DFT results

Task: estimate the RPBE result for host Ga-O bond close to the interface of an amorphous HfO2 film on amorphous InGa3Zn2O8 (2.2 Å into the amorphous InGa3Zn2O8 from interface 1, total charge 0, reaction: Ga-O + NH3 → Ga-NH2 + H-O) (remark: one path at one site in one model; the products have a lower arrangement; not checked against measurements).
Answer: energy of the final state relative to the neutral site alone and NH3 in the gas 2.53 eV

Q: What does PBEsol ΔSCF on r2SCAN geometries give for an Al atom (bonded to 5 O at 1.77 to 1.97 Å; 5.0 Å into the amorphous Al2O3 from the electrode's outer plane) in a stack of Mo(110)–amorphous Al2O3–Mo(110) junction with O added at an areal density of 6.2 nm⁻² (remark: atoms' shifts narrowly missed their lab check; one small model of the interface; the stack has a lower, rebuilt form; the shift's zero is unsure by a few tenths of an eV; the frozen core made Al's shifts 12% off in test molecules)?
A: The core-level Al 2p binding-energy shift (relative to the mean line 3 to 5.5 Å from the metal in the amorphous Al2O3) is 0.36 eV, the initial-state part of the Al 2p shift (relative to the mean line 3 to 5.5 Å from the metal in the amorphous Al2O3) is 0.24 eV and the final-state (screening) part of the Al 2p shift (relative to the mean line 3 to 5.5 Å from the metal in the amorphous Al2O3) is 0.12 eV.

Task: estimate the r2SCAN+rVV10 result for HCl adsorbed on single-layer WS2 without a substrate (adsorbed as the whole molecule, 0.72 per square nanometre).
Answer: shortest hydrogen bond (Cl-H···S, from the adsorbate's H to the acceptor) 2.47 Å and largest change in Cl-H bond length on adsorption 0.009 Å

Task: estimate the detailed balance with unit sticking on rev-vdW-DF2 result for SiF3I adsorbed on Si-terminated hexagonal MoSi2(10-11) (remark: this method missed its lab check on binding energies).
Answer: log10 of the desorption rate constant in s⁻¹ (200 °C) 13.0, log10 of the desorption rate constant in s⁻¹ (300 °C) 13.5 and log10 of the desorption rate constant in s⁻¹ (400 °C) 13.8

Q: What does ωB97X-D3(BJ) give for gaseous Ru(allyl)2(cod) (name: bis(allyl)(1,5-cyclooctadiene)ruthenium)?
A: The Hirshfeld charge on the Ru atom is 0.40 e, the Hirshfeld charge on each allyl ligand is -0.12 e and the Hirshfeld charge on the 1,5-cyclooctadiene ligand is -0.16 e.

Task: estimate the HSE06 result for a phosphorus substitutional on nitrogen in α-Si3N4 (Wyckoff 6c, CN = 3 (Si), d_avg = 1.73 Å).
Answer: distance from the P atom to its nearest neighbour, Si (charge -2) 2.08 Å and displacement of the P atom from the lattice site (charge -2) 0.51 Å

Q: What does RPBE//rev-vdW-DF2 give for W(CO) adsorbed on W(110) (remark: the same calculation in rev-vdW-DF2 missed its lab check)?
A: The formation energy (against W(s), CH4(g), H2O(g) and H2(g)) is 2.26 eV.

Task: estimate the r2SCAN+rVV10 result for a surface Mg atom (bonded to 4 O, and to 2 F of the adsorbate; 0.2 Å above the adsorbate-free surface's top heavy atom) beside reacted F2 (split into 2 × F (on Mg)) on bare MgO(100) (coverage 0.71 per nm²) (remark: other products may be lower).
Answer: shortest bond length Mg-O 2.05 Å, longest bond length Mg-O 2.30 Å, shortest bond length Mg-F (to the adsorbate) 1.97 Å and longest bond length Mg-F (to the adsorbate) 2.26 Å

Q: What does ωB97M-V//ωB97X-D3(BJ) give for gaseous NiH2⁺ (rearranged, cation of: nickel dihydride)?
A: The ground-state spin multiplicity is 2.

Task: estimate the r2SCAN ΔSCF on r2SCAN+rVV10 geometries result for a C atom (bonded to 3 H and Si; one of 3 alike) of intact adsorbed SiMe3(OMe) on a-HfO2 (6.7 OH/nm²) (0.84 nm⁻² coverage) (remark: not checked against measurements; one small patch, and a learned potential made the glass).
Answer: core-level C 1s binding-energy shift (relative to C bonded to 3 H and Si in gaseous SiMe3(OMe)) -0.78 eV, initial-state part of the C 1s shift (relative to C bonded to 3 H and Si in gaseous SiMe3(OMe)) 0.34 eV and final-state (screening) part of the C 1s shift (relative to C bonded to 3 H and Si in gaseous SiMe3(OMe)) -1.12 eV

Task: estimate the r2SCAN+SOC result for Zr2Ni2Sn (space group P4/mbm) (remark: not checked against measurements; the lattice has imaginary phonons at 295 K in one or more functionals).
Answer: ballistic conductance per area (across the (001) plane) 0.717 ×10¹⁵ S/m², ballistic conductance per area (across the (100) plane) 0.277 ×10¹⁵ S/m², ballistic conductance per area (across the (110) plane) 0.266 ×10¹⁵ S/m², ballistic conductance per area (across the (101) plane) 0.656 ×10¹⁵ S/m², ballistic conductance per area (across the (111) plane) 0.610 ×10¹⁵ S/m² and ballistic conductance per area (mean over all planes) 0.448 ×10¹⁵ S/m²

Q: What does transition-state theory on ωB97M(2)//PBE0-D3(BJ) give for the gas-phase reaction GeH3(OEt) → GeH2 + EtOH (remark: not checked against measurements)?
A: The log10 of the high-pressure rate constant in s⁻¹ (200 °C) is -12.9, the log10 of the high-pressure rate constant in s⁻¹ (300 °C) is -8.3 and the log10 of the high-pressure rate constant in s⁻¹ (400 °C) is -5.0.

Q: What does ωB97M-V//ωB97X-D3(BJ) give for gaseous ReBr3⁻ (anion of: rhenium tribromide)?
A: The ground-state spin multiplicity is 6.

Task: estimate the harmonic transition-state theory on optB88-vdW//rev-vdW-DF2 result for the surface reaction Al(CH3CH(CH2)CH3)Cl(ads) → AlCl(ads) + CH3CH(CH2)CH3(ads) on CoAl(110) with Al/Co termination (remark: the same calculation in rev-vdW-DF2 missed its lab check on barriers).
Answer: log10 of the forward rate constant in s⁻¹ (200 °C) 7.1, log10 of the forward rate constant in s⁻¹ (300 °C) 8.0, log10 of the forward rate constant in s⁻¹ (400 °C) 8.6 and log10 of the backward rate constant in s⁻¹ (300 °C, per site at unit coverages) 7.0

Q: What does r2SCAN+rVV10 on rescaled PBEsol geometries give for O atom adsorption on the (111) surface of cubic Ni (space group Fm-3m, #225) (surface: unreconstructed (557), step type: A, terrace width: 12.0 Å, step length per O: 7.3 Å, site: hcp hollow at step, coordination: 2 Ni (edge) + 1 Ni (terrace)) (remark: not checked against measurements; a single point with large forces left, so relaxing it would change the energy)?
A: The energy relative to its best terrace site is -0.17 eV.

Q: What does DD-PBE0 on HSE06 geometries give for Al on Si's site next to interstitial Cr in diamond cubic Si (space group Fd-3m) (charge +1, spin 2, about Cs symmetry, nucleus: Si with 4 Si at 2.33 to 2.36 Å, 4.86 Å from the atom with the most spin, mean of 2 alike)?
A: The net spin on the atom (in its Voronoi cell) is 0.014 electrons.

Q: What does rev-vdW-DF2 with HSE06 band edges give for Y on Ge's site in α-quartz GeO2 (space group P3121) (with the pure elements as reservoirs) (remark: not converged with the cell's size; not checked against measurements)?
A: The formation energy with Fermi level in mid gap is -2.43 eV and the most stable charge with Fermi level in mid gap is -1 e.

Task: estimate the r2SCAN ΔSCF on r2SCAN+rVV10 geometries result for a surface O atom (bonded to Si, and to Hf of the adsorbate; 0.9 Å below the adsorbate-free surface's top heavy atom; one of 2 alike) beside reacted HfBr4 (split into Br3Hf (on O and Si) and Br (on Si)) on dried amorphous SiO2, with strained, exposed Si and 1.4 free OH per nm² (coverage 0.69 per nm²) (remark: its lab check passed, but had no case like this; one small patch, and a learned potential made the glass; the surface is metastable, as it has a lower form; other products may be lower).
Answer: core-level O 1s binding energy (from the vacuum level of the adsorbate-free surface, calibrated to one measured line) 536.86 eV, core-level O 1s binding-energy shift (relative to the substrate's own line) -1.31 eV, initial-state part of the O 1s shift (relative to the substrate's own line) -0.60 eV and final-state (screening) part of the O 1s shift (relative to the substrate's own line) -0.71 eV

Q: What does HISS give for a threefold-coordinated Ga with a dangling bond, bonded to two As and one O, near the interface of Al2O3 on the Ga-terminated GaAs(001) surface (0.5 Å into the GaAs from interface 2, the lower cation-terminated (001) face of GaAs against Al2O3, total charge 0, reaction: Ga• + H2O → Ga-OH + H) (remark: one path at one site in one model; the released atom ends up bonded, not free; the products have a lower arrangement; not checked against measurements)?
A: The energy of the final state relative to the neutral dangling bond alone and H2O in the gas is -0.07 eV.

Task: estimate the HSE06 on r2SCAN geometries result for hexagonal AlN (space group P6_3mc, #186) (WZ, [10-10] tension, other σij = 0) (remark: the same calculation in r2SCAN missed its lab check).
Answer: ideal tensile strength (estimated at r2SCAN's peak strain) 42.8 GPa

Q: What does DLPNO-CCSD(T)/CBS//B3LYP-D4 plus ωB97M-V/SMD solvation with no outer waters give for the reaction [Pd(H2O)4]²⁺ + NO3⁻ ⇌ [Pd(NO3)(H2O)3]⁺ + H2O in aqueous solution (ligand, in any protonation state: nitrate) (remark: the same calculation in ωB97M-V/SMD missed its lab check; the method's mean absolute error on like measurements is 9.5 log units)?
A: The log10 of the binding constant at 25 °C is 6.6.

Q: What does DD-PBE0 on r2SCAN geometries give for an extra Y atom in hydrogenated amorphous silicon nitride (SiN:H) with 20% H (charge +2, Fermi level at mid-gap, mean over cells' lowest sites) (remark: not checked against measurements; the glass is a bond-switching model; charge or spin leaves the guest in some cells)?
A: The solution energy (against a free Y atom) is -4.28 eV.

Task: estimate the transition-state theory on optB88-vdW//r2SCAN+rVV10 result for trimethoxy(phenyl)silane adsorbed on clean (111) facet of Cu (1.48 nm² supercell) (remark: not checked against measurements).
Answer: Arrhenius activation energy of molecular desorption (250 °C) 0.85 eV, log10 of the rate constant of molecular desorption in s⁻¹ (150 °C) 9.2, log10 of the rate constant of molecular desorption in s⁻¹ (250 °C) 11.2 and log10 of the rate constant of molecular desorption in s⁻¹ (350 °C) 12.4

Task: estimate the ωB97M-V/SMD//B3LYP-D4 with no outer waters result for aqueous [Co(SO4)(H2O)5] (octahedral, quartet, ligand bound by 1 sulfuryl O; ligand, in any protonation state: sulfate).
Answer: Wiberg bond order from Co to the ligand's sulfuryl O 0.20, lowest Wiberg bond order from Co to water 0.15 and highest Wiberg bond order from Co to water 0.16

Q: What does PBEsol + defect scattering theory give for a manganese substitutional on scandium in cubic Al3Sc (space group Pm-3m, #221) (remark: not checked against measurements)?
A: The residual resistivity in the dilute limit is 15.2 μΩ cm per at.%.

Task: estimate the ωB97M(2)//PBE0-D3(BJ) result for the gas-phase reaction Hf(NEt2)4 + NH3 → Hf(NH2)(NEt2)3 + HNEt2 (remark: not checked against measurements; the barrier from the reactants' complex may be much higher).
Answer: activation enthalpy at 298 K (one step, from separated reactants) 17.5 kJ/mol

Q: What does r2SCAN-D4/SMD//B3LYP-D4 with no outer waters give for the reaction [Au(H2O)4]³⁺ + C6H4N3⁻ ⇌ [Au(C6H5N3)(OH)(H2O)2]²⁺ + H2O in aqueous solution (ligand, in any protonation state: benzotriazole) (remark: the same calculation in ωB97M-V/SMD missed its lab check; the method's mean absolute error on like measurements is 8.8 log units)?
A: The log10 of the binding constant at 25 °C is 44.2.

Q: What does PBE0-D3(BJ)/SMD//B3LYP-D4 with no outer waters give for the aqueous conversion of [Cu(C4H13N3)(H2O)]⁺ (roughly tetrahedral, singlet, ligand bound by 3 amine N) to [Cu(C4H13N3)]⁺ (T-shaped, singlet, ligand bound by 3 amine N) (balanced by liquid water; ligand, in any protonation state: diethylenetriamine) (remark: not checked against measurements)?
A: The standard Gibbs energy change at 25 °C is -9.5 kJ/mol.

Task: estimate the HSE06 on r2SCAN+rVV10 geometries result for a slab model of the orthorhombic Pbcn Hf0.5Zr0.5O2 (100) surface (free-standing, 2 cation layers) (4.9 x 5.7 x 5.2 Å reference cell for hkl, interleaved Hf and Zr planes, uncovered surfaces) (remark: not checked against measurements; the film left that phase as it relaxed, and what it became depends on the search; the k-mesh can miss a band edge).
Answer: ionisation energy (mean of both faces) 7.34 eV, electron affinity (mean of both faces) 1.69 eV and computed band gap (counting any surface states) 5.7 eV

Q: What does binary-encounter-Bethe (BEB) theory on Hartree-Fock orbitals with an ωB97M-V threshold give for gaseous Al(OAc)3 (name: tris(acetato)aluminium) (remark: not checked against measurements)?
A: The total electron-impact ionization cross section at 100 eV is 21.9 Å², the total electron-impact ionization cross section at 200 eV is 18.6 Å², the total electron-impact ionization cross section at 500 eV is 11.5 Å² and the total electron-impact ionization cross section at 1000 eV is 7.12 Å².

Task: estimate the transition-state theory on rev-vdW-DF2//r2SCAN+rVV10 (no better than guessing on published processes) result for the initial uptake of HfCl4 after the inhibitor 2,2,6,6-tetramethyl-3,5-heptanedione (enol) (100 Pa; a full layer wherever it stays) on bare W(110) as against amorphous SiO2 with 4.1 × 10¹⁴ OH/cm² (gas-phase precursor at a pressure of 10 Pa) (remark: this method missed its lab check on sticking probabilities; first steps on ideal surfaces, not a film's selectivity; one patch of a glass that a learned potential made; the limits are for a further step that takes 1 s or no time; the slab has a lower form; this approach missed its lab check on selectivity; uptake on SiO2 is rough; uptake on W(110) is rough).
Answer: lower limit of log10 of the uptake rate on W(110) over that on SiO2 (350 °C) -8.6 and upper limit of log10 of the uptake rate on W(110) over that on SiO2 (350 °C) -7.4

Task: estimate the binary-encounter-Bethe (BEB) theory on Hartree-Fock orbitals with an ωB97M-V threshold result for gaseous SiMe(OMe)3 (name: trimethoxy(methyl)silane) (remark: not checked against measurements).
Answer: total electron-impact ionization cross section at 12 eV 0.169 Å², total electron-impact ionization cross section at 15 eV 1.22 Å², total electron-impact ionization cross section at 20 eV 4.58 Å², total electron-impact ionization cross section at 30 eV 10.5 Å², total electron-impact ionization cross section at 50 eV 16.0 Å² and total electron-impact ionization cross section at 70 eV 17.6 Å²